| Crystal | Symmetry | System | Method | Remark | Activation energy for W-vacancy-mediated diffusion at equilibrium under W-rich conditions, referenced to the most stable site [eV] | Equilibrium activation energy Q for diffusion via W vacancies in the C-rich limit, measured from its lowest-energy site [eV] |
|---|---|---|---|---|---|---|
| WC | P-6m2 | dissolved Re, rich limits set by the pure elements or spontaneous vacancies, ignoring other compounds | PBEsol on r2SCAN geometries | the same calculation in r2SCAN missed its lab check | 10.84 | 10.35 |